Simulation summary

| formula | theory | remark | shortest interfacial N–Ti bond, adsorbate N to surface Ti [Å] | d(C–H) in the adsorbate [Å] | d(C–N) in the adsorbate [Å] | d(N–H) in the adsorbate [Å] |
|---|---|---|---|---|---|---|
| Si/Ti-terminated Ti₅Si₃(0001) with adsorbed CH₃NH₂ | rev-vdW-DF2 | the program warned about an electronic state | 2.24 | 1.10 | 1.48 | 1.03 |